Calculated properties

Calculations on In4P2AsSb (space group I-4) with PET-OMAD-S (machine-learned potential) yield an atomic volume of 28 A^3/atom. Calculations on Nb2TaSb3 (space group No. 44) with SevenNet-l3i5+D3(BJ) (machine-learned potential) yield an atomic volume of 20 A^3/atom.